Calculated properties

formula	symmetry	case	theory	remark	result
SnBi2Se2Te2	R3m	+1.6% biaxial strain in the (0001) plane, other dimensions held	GFN1-xTB (tight binding)	-	E(ε) − E(0) 5.748 meV per atom; average in-plane stress (tensile positive) 2.033 GPa
Hg<sub>2</sub>Se<sub>4</sub>TeZn<sub>3</sub>	R3m	+1% biaxial strain in (0001), no Poisson relaxation	DFT-r2SCAN	-	E(ε) − E(0) 1.989 meV per atom; average in-plane stress (tensile positive) 1.176 GPa
CaSnTe<sub>2</sub>	P4/mmm	biaxial ε<sub>∥</sub> = -4.5%, (001) plane	DFT (LDA)	-	E(ε) − E(0) 60.16 meV per atom; average in-plane stress (tensile positive) -7.930 GPa
Ga<sub>2</sub>SeTe<sub>2</sub>	Imm2	biaxial ε<sub>∥</sub> = +1%, (001) plane	DFT-PBEsol	-	E(ε) − E(0) 1.166 meV per atom; average in-plane stress (tensile positive) 0.633 GPa
Ba<sub>2</sub>BrH<sub>3</sub>	P-3m1	+3% shear deformation between [11-20] and [1-100]	PET-MAD-S 1.6 (machine-learned potential)	-	E(ε) − E(0) 1.400 meV per atom; σ<sub>shear</sub> 0.697 GPa
AgC<sub>2</sub>N<sub>3</sub>	Pnma	under uniaxial strain of -3% in the [001] direction	DFT-PBEsol	-	E(ε) − E(0) 0.342 meV per atom; uniaxial stress σ (positive in tension) -0.255 GPa
ILiO<sub>3</sub>	P6<sub>3</sub>	biaxial ε<sub>∥</sub> = -0.8%, (0001) plane	DFT-PBEsol	-	E(ε) − E(0) 0.898 meV per atom; average in-plane stress (tensile positive) -1.046 GPa
Ag<sub>2</sub>Br<sub>2</sub>Cl<sub>2</sub>Hg	C2	+3.38% shear deformation between [001] and [010]	MACE-MPA-0 (machine-learned potential)	-	E(ε) − E(0) 0.688 meV per atom; σ<sub>shear</sub> 0.197 GPa
cubic AlN	F-43m	biaxial ε<sub>∥</sub> = -1%, (001) plane	DFT (LDA)	-	E(ε) − E(0) 1.874 meV per atom; average in-plane stress (tensile positive) -3.001 GPa
AlZn<sub>3</sub>	C2/m	biaxial ε<sub>∥</sub> = -2%, (010) plane	DFT-r2SCAN	doubtful: the k-mesh, or the interpolation on it, may be too coarse	E(ε) − E(0) 4.040 meV per atom; average in-plane stress (tensile positive) -1.643 GPa
pyrite-type O<sub>2</sub>Sn	Pa-3	uniaxial ε_[111] = +1%, ε<sub>⊥</sub> = 0	N12	-	E(ε) − E(0) 1.033 meV per atom; uniaxial stress σ (positive in tension) 3.632 GPa
Be<sub>3</sub>CdS<sub>3</sub>Se	Pmm2	under uniaxial strain of -1.5% in the [100] direction	DFT (LDA)	-	E(ε) − E(0) 1.490 meV per atom; uniaxial stress σ (positive in tension) -1.935 GPa
AlGaN<sub>3</sub>Sc	P3m1	biaxial ε<sub>∥</sub> = -0.75%, (0001) plane	DFT-PBEsol	-	E(ε) − E(0) 2.149 meV per atom; average in-plane stress (tensile positive) -4.391 GPa
Li4CuNBrCl	Imm2	-1% biaxial strain in the (010) plane	PET-OMat-S+D3(BJ) (machine-learned potential)	-	E(ε) − E(0) 1.096 meV per atom; average in-plane stress (tensile positive) -1.202 GPa
Be<sub>3</sub>HgS<sub>3</sub>Se	R3m	under uniaxial strain of +2% in the [11-20] direction	PET-MAD-S 1.6+D3(BJ) (machine-learned potential)	-	E(ε) − E(0) 2.089 meV per atom; uniaxial stress σ (positive in tension) 1.949 GPa
Mg2SSe	I-42d	-3% biaxial strain in the (001) plane, other dimensions held	DFT-r2SCAN	-	E(ε) − E(0) 17.36 meV per atom; average in-plane stress (tensile positive) -4.000 GPa
K3GeSe3	C2/m	-3.6% biaxial strain in the (010) plane, other dimensions held	DFT-PBEsol	doubtful: two programs disagree under PBEsol	E(ε) − E(0) 14.20 meV per atom
BaAg2SnS2Se2	C2	-2% biaxial strain in the (001) plane	PET-OMat-S+D3(BJ) (machine-learned potential)	-	E(ε) − E(0) 3.467 meV per atom; average in-plane stress (tensile positive) -1.067 GPa
GaSSeTl	C2/m	under uniaxial strain of +3% in the [100] direction	r2SCAN+rVV10	-	E(ε) − E(0) 3.232 meV per atom; uniaxial stress σ (positive in tension) 1.472 GPa
Ge<sub>2</sub>O<sub>7</sub>Y<sub>2</sub>	C2/m	biaxial ε<sub>∥</sub> = +2%, (001) plane	DFT (LDA)	-	E(ε) − E(0) 6.177 meV per atom; average in-plane stress (tensile positive) 3.660 GPa
F<sub>2</sub>IK	P6<sub>3</sub>/mmc	biaxial ε<sub>∥</sub> = -3%, (10-10) plane	LDA+SOC	-	E(ε) − E(0) 4.944 meV per atom; average in-plane stress (tensile positive) -1.165 GPa
antifluorite Li<sub>2</sub>Te	Fm-3m	biaxial ε<sub>∥</sub> = -0.5%, (001) plane	DFT-PBEsol	-	E(ε) − E(0) 0.186 meV per atom; average in-plane stress (tensile positive) -0.269 GPa
monoclinic O<sub>3</sub>W	P2<sub>1</sub>/c	uniaxial ε_[100] = -3%, ε<sub>⊥</sub> = 0	DFT-PBEsol	-	E(ε) − E(0) 2.014 meV per atom; uniaxial stress σ (positive in tension) -1.379 GPa
MgZrIrIn	F-43m	+1.5% biaxial strain in the (001) plane	DFT (LDA)	-	E(ε) − E(0) 2.588 meV per atom; average in-plane stress (tensile positive) 1.682 GPa
HfPtS<sub>8</sub>Sn<sub>2</sub>	C2/m	biaxial ε<sub>∥</sub> = +1.5%, (100) plane	PET-OMAD-S (machine-learned potential)	-	E(ε) − E(0) 1.902 meV per atom; average in-plane stress (tensile positive) 0.894 GPa
AsNb	I4<sub>1</sub>md	+5.4% shear deformation between [100] and [001]	DFT-r2SCAN	-	E(ε) − E(0) 13.92 meV per atom; σ<sub>shear</sub> 4.926 GPa
CaHMgP	R-3m	biaxial ε<sub>∥</sub> = +2%, (11-20) plane	DFT-r2SCAN	-	E(ε) − E(0) 4.861 meV per atom; average in-plane stress (tensile positive) 2.035 GPa
CrHf<sub>2</sub>Mn<sub>3</sub>	R-3m	under uniaxial strain of -1.5% in the [1-100] direction	MACE-MPA-0 (machine-learned potential)	-	E(ε) − E(0) 1.780 meV per atom; uniaxial stress σ (positive in tension) -2.555 GPa
AlInP<sub>2</sub>	P-4m2	biaxial ε<sub>∥</sub> = +1%, (110) plane	DFT (LDA)	-	E(ε) − E(0) 1.396 meV per atom; average in-plane stress (tensile positive) 1.074 GPa
Cd<sub>3</sub>Te<sub>4</sub>Zn	Amm2	under uniaxial strain of -1.5% in the [100] direction	PET-OMat-S+D3(BJ) (machine-learned potential)	-	E(ε) − E(0) 0.855 meV per atom; uniaxial stress σ (positive in tension) -0.575 GPa
Cu<sub>3</sub>PS<sub>4</sub>	Pmn2<sub>1</sub>	biaxial ε<sub>∥</sub> = +0.8%, (001) plane	DFT-PBEsol	-	E(ε) − E(0) 1.186 meV per atom; average in-plane stress (tensile positive) 1.409 GPa
AlAsSZn	R3m	biaxial ε<sub>∥</sub> = -3.6%, (0001) plane	DFT-r2SCAN	-	E(ε) − E(0) 30.45 meV per atom; average in-plane stress (tensile positive) -6.573 GPa